Calculated properties

Calculations on AlGaS3 [Pmm2, no. 25] with HSE06 hybrid DFT yield an E_form of -1.0 eV/atom.
With r2SCAN meta-GGA, we obtain for NiRhF6 [P-31c, no. 163] an E_form of -1.9 eV/atom.
Calculations on SrY4Ag5 [P4/mmm] with WC yield an E_form of -0.3 eV/atom.
Calculations on Ba2CdSeO6 [Fm-3m, no. 225] with HSE06 hybrid DFT yield an E_form of -1.8 eV/atom.
With DFT-LDA, we obtain for Nb3TiC2Ge2 [P3m1, no. 156] an E_form of -0.7 eV/atom.
Calculations on Mo4SiC2P [P-6m2, no. 187] with PET-OMat-S (machine-learned potential) yield an E_form of -0.2 eV/atom.
Calculations on Heusler TiFe2Si with RPA@PBEsol (remark: doubtful: it includes the strain energy of another functional's geometry) yield an E_form of -0.6 eV/atom.
Calculations on Ti5Pt [Cmmm, no. 65] with PET-MAD-S 1.6 (machine-learned potential) yield an E_form of -0.4 eV/atom.
Calculations on CoPtGeSi3 [R3m, no. 160] with r2SCAN meta-GGA yield an E_form of -0.4 eV/atom.
With rMS-RPBEl, we obtain for Ti3Co2Cu [P4/mmm, no. 123] (remark: doubtful: it includes the strain energy of another functional's geometry) an E_form of -0.3 eV/atom.
With rev-vdW-DF2, we obtain for TiSn3S6Se2 [C2, no. 5] (remark: doubtful: it includes the strain energy of another functional's geometry) an E_form of -0.6 eV/atom.
Calculations on Nb3Mo2Ru [Cmmm, no. 65] with r2SCAN-L (remark: doubtful: it includes the strain energy of another functional's geometry) yield an E_form of -0.2 eV/atom.
With optB88-vdW, we obtain for Cu2Al2GeO6 [C2/m] (remark: doubtful: it includes the strain energy of another functional's geometry) an E_form of -2.2 eV/atom.
With DFT (PBEsol), we obtain for YAg5Al2 [I4/mmm, no. 139] an E_form of -0.1 eV/atom.
With PET-OMat-S (machine-learned potential), we obtain for AuInSTe [R3m] an E_form of -0.2 eV/atom.
Calculations on Mg2Ga2S2Se3 [P-3m1, no. 164] with SevenNet-l3i5+D3(BJ) (machine-learned potential) yield an E_form of -1.0 eV/atom.